A neutral Se vacancy (site 2 of 2) in Cd2ZnS2Se (Cm) (24-atom cell, from the pure elements) was studied in PET-OMAD-S+D3(BJ) (machine-learned potential), where its formation energy equals 2.16 eV.
The (11-20) surface of Eu2PBr (R-3m) (8.4 Å film) was studied in PBEsol, where its computed band gap equals 0.00 eV.
Within HSE06, HfZrNb2N4 (P3m1) is found to have a computed band gap of 0.00 eV.
Within PBEsol, RuRh2NiAl4 (P4mm) is found to have a heat of formation of -0.89 eV per atom.
An In_Zr center in orthorhombic perovskite strontium zirconate (Pnma) (1 in every 8 substituted) was studied in r²SCAN, where its total magnetic moment per cell equals 1 μB and its highest spin magnetic moment among all atomic sites equals 0.122 μB.
Within RS-DDH, a V_O⁰ center (site 1 of 5) in scandium zinc oxide Sc2Zn2O5 (R3m) (36 atoms per supercell) (remark: doubtful) is found to have a computed width of the largest electronic gap close to E_F of 2.337 eV.
HfZr2Se3Te2S (Cm) was studied in SevenNet-l3i5 (machine-learned potential) (remark: doubtful: it includes the strain energy of another functional's geometry), where its heat of formation equals -1.20 eV per atom.
PbAl2S4 (P4/nbm) was studied in PBEsol, where its heat of formation equals -0.96 eV per atom.